* one additional Ni atom in an H-free amorphous SiOC network with 9% C, charge +1, mean over cells: r2SCAN (remark: not checked against measurements; the glass is a bond-switching model) barrier to migrate 10 Å from its lowest site 1.26 eV
* Ti interstitial in a-Si4O5N2, charge +1, mean over cells: r2SCAN+rVV10 on r2SCAN geometries (remark: not checked against measurements; a learned potential made the glass; an electronic state is unsure; a saddle is unconfirmed) barrier to migrate 10 Å from its lowest site 2.60 eV
* Pt_i in a-SiCN:H ([H] = 39 at.%), charge 0, mean over cells: HSE06 on r2SCAN geometries (remark: not checked against measurements; the glass is a bond-switching model; a lower path may be missing) barrier to migrate 10 Å from its lowest site 2.98 eV
* Ag interstitial in a-Zr2Al2O7, charge +1, mean over cells: PBEsol on r2SCAN geometries (remark: not checked against measurements; a learned potential made the glass) barrier to migrate 10 Å from its lowest site 2.06 eV
* one excess Ti atom in methyl-terminated silicate glass (SiCOH) having 2 methyl groups per 3 Si atoms, charge +1, mean over cells: r2SCAN+rVV10 on r2SCAN geometries (remark: not checked against measurements; the glass is a bond-switching model; an electronic state is unsure; a lower path may be missing) barrier to migrate 10 Å from its lowest site 2.47 eV
* an extra Ni atom in amorphous Ta3N5, charge 0, mean over cells: PBEsol on r2SCAN geometries (remark: not checked against measurements; a learned potential made the glass; charge or spin leaves the guest in some cells; an electronic state is unsure) barrier to migrate 10 Å from its lowest site 1.45 eV
* an extra Rh atom in silicon-rich hydrogenated amorphous silicon nitride (SiN:H) with 13% H, charge 0, mean over cells: r2SCAN+rVV10 on r2SCAN geometries (remark: not checked against measurements; the glass is a bond-switching model) barrier to migrate 10 Å from its lowest site 2.68 eV
* Ga interstitial in a-Y2O3, charge +3, mean over cells: DD-PBE0 on r2SCAN geometries (remark: not checked against measurements; a learned potential made the glass) barrier to migrate 10 Å from its lowest site 4.38 eV
* an extra Mn atom in porous organosilicate glass (SiCOH) with two methyl groups to three Si, charge 0, mean over cells: DD-PBE0 on r2SCAN geometries (remark: not checked against measurements; the glass is a bond-switching model) barrier to migrate 10 Å from its lowest site 2.44 eV
* an extra Sn atom in hydrogenated amorphous silicon, with 10% H, charge 0, mean over cells: r2SCAN (remark: not checked against measurements; a learned potential made the glass; a saddle is unconfirmed; a lower path may be missing; the glass settles at the lowest site, which raises the barrier) barrier to migrate 10 Å from its lowest site 2.77 eV